Computed values

Ba₂Sr₂PBr₅ [#71] was studied in r²SCAN (remark: doubtful: the cell and its end members may not have kept one structure), where its energy relative to the composition-weighted average of Sr₄PBr₅ and Ba₄PBr₅ in their C2/m forms equals -13.76 meV atom⁻¹.

Within GGA-PBEsol, Fe₂Ir₄Pt₃ [#12] (remark: not the ground state) is found to have a near-Fermi-level density of states (DOS, window half-width ≈ 0.4 eV) of 1.101 states/eV per atom, a spin polarisation near the Fermi level of 3.80 % and a max. atomic spin moment ms of 2.685 μB.

Within TM, NiAl₅ [#140] is found to have a near-Fermi-level density of states (DOS, window half-width ≈ 0.4 eV) of 0.292 states/eV per atom.

Hf₃Rh₂NiGa₃ [#189] was studied in GGA-PBEsol, where its near-Fermi-level density of states (DOS, window half-width ≈ 0.2 eV) equals 0.508 states/eV per atom.

A neutral vacancy on the O sublattice (VO) (3-fold site) in LiAlSi₂O₆ [#21] (40-atom supercell, elemental reference states) was studied in r²SCAN, where its defect formation energy equals 6.25 eV.

Within PBEsol+DMFT, γ-CuTi-type TiAg is found to have a largest long-lived d-shell local moment in the paramagnetic state of 0.088 μB and a highest instantaneous on-site magnetic moment of the d electrons of 1.673 μB.

A neutral Hf-on-In antisite in HfNbIn [I4mm] (27-atom cell, from the pure elements) was studied in GGA-PBEsol, where its defect formation energy equals 0.09 eV.

Within GGA-PBEsol, a Cd dopant on a vanadium site (Cd_V) in rutile vanadium dioxide (1/8 substitution) is found to have a substitution energy of 4.32 eV.